Simulation summary

With r2SCAN+rVV10, we obtain for orthorhombic CrB(111) on monoclinic Ga2Se3(010) a shortest distance across of 2.09 Å and an interface dipole of 0.704 eV. With r2SCAN+rVV10, we obtain for orthorhombic PdSi(101) on chalcopyrite MgGeAs2(001) a shortest distance across of 2.37 Å and an interface dipole of 0.319 eV.